DFT results

Al1 Au1 W2 [No. 139] | RPA@r²SCAN | formation energy 0.21 eV/atom
Pb7S2SeTe4 [R3m] | N12 (remark: doubtful: it includes the strain energy of another functional's geometry) | formation energy -0.36 eV/atom
ordered MgSe₀.₈Te₀.₂ [No. 160] | AM05 (remark: doubtful: it includes the strain energy of another functional's geometry) | formation energy -1.12 eV/atom
H7 K3 Si1 [No. 127] | r2SCAN | formation energy -0.25 eV/atom
ordered Mo₀.₂₅W₀.₇₅S₁.₇₅Te₀.₂₅ [No. 156] | SCAN+rVV10 | formation energy -0.79 eV/atom
Ru6 Si5 Zr1 [No. 65] | r²SCAN+SOC (remark: doubtful: it includes the strain energy of another functional's geometry) | formation energy -0.67 eV/atom
Cu1 Pt4 Zn3 [No. 139] | SevenNet-l3i5 (machine-learned potential) | formation energy -0.51 eV/atom
Ni1 Pt12 Re3 [No. 123] | PBEsol | formation energy 0.03 eV/atom
Pb3Sn3SSe5 [P3m1] | HSE06 | formation energy -0.49 eV/atom
Mo1 Rh8 [No. 139] | AM05 (remark: doubtful: it includes the strain energy of another functional's geometry) | formation energy -0.12 eV/atom
C1 Ga1 N1 Nb1 [No. 187] | r2SCAN | formation energy -0.18 eV/atom
HfPt2Se6 [C2/m] | HSE06+D3(BJ) (remark: doubtful: it includes the strain energy of another functional's geometry) | formation energy -0.76 eV/atom